Computed values

With r2SCAN, for the best-conducting or the mean polarisation, we obtain for NaPt6Ge4 in P-6m2 (wavelength: 633, thickness: 10) (remark: above a zero of ε1 at 0.90 eV that is too damped to count) a lowest plasmon energy for the electric field along the most conductive direction or averaged over directions of 17.06 eV.